First-principles data

When TlYTe4(001) surface [I4/mcm, tetragonal] is calculated with r2SCAN+rVV10, the IP is 3.42 eV.

We ran r2SCAN's bands fitted to HSE06's (with spin-orbit coupling) on PbCuScTe3 [Cmcm] (temperature: 600, bands: hse06, carriers: electrons, doping: 19) and found that its band-gap energy of the bands employed, from HSE06 with spin-orbit coupling (SOC) is 0.29 eV.

When AuAlSnTe4 [C2, monoclinic] is calculated with HSE06+D3, the calculated Eg (direct) is 0.66 eV, the ρ_calc is 6.62 g cm⁻³ and the energy relative to the most stable decomposition products is 89 meV/atom.

When Tl2GeTe3 [Pnma, orthorhombic] is calculated with HSEsol, the calculated E_gap is 0.69 eV.